Computed values

| crystal | space group | system | functional | remark | highest-frequency Γ mode without LO–TO splitting [cm⁻¹] |
|---|---|---|---|---|---|
| cubic perovskite BaNbO3 | Pm-3m | at 15 GPa | DFT-LDA | without LO-TO splitting | 691 |